First-principles data

Crystal  Symmetry  System  experimental value  Theory  Remark  Result
Tl2HgBr4  C2/m  -  -  DFT-HSE06  -  lattice parameter a 15.06 Å; unit cell dimension b 4.642 Å; lattice constant c 8.505 Å; density ρ 5.892 g/cm³; average nearest-neighbour interatomic distance 2.880 Å; conventional unit-cell parameter β 118.3 °
2H-YCuO2  P63/mmc  (11-20) surface, 5.3 Å film  bulk YCuO2 (phase not stated): optical gap 3.5 eV  r2SCAN+D3(BJ)  -  calculated bandgap energy 1.99 eV
Mn3Fe4  R3  Ni on the Fe site (site 2 of 2), 1 in 20  -  DFT-HSE06  doubtful: this method may have relaxed the cell to another structure than the given one  substitution energy E_sub -0.37 eV
stephanite (Ag5SbS4)  -  -  band gap 1.6 eV (stephanite)  DFT-HSE06  -  calculated maximum bandgap in the neighbourhood of the Fermi energy 1.558 eV; calculated energy of the lowest unoccupied state relative to the highest occupied state 1.558 eV